At the r2SCAN level, the neutral Sn_Au defect (site 3 of 4) in SnAg2Au9 (space group P4/mmm) (supercell size: 24 atoms) shows a mean outward shift of the defect site's first shell of neighbours of 0.020 Å and a largest shift of a host atom of 0.045 Å.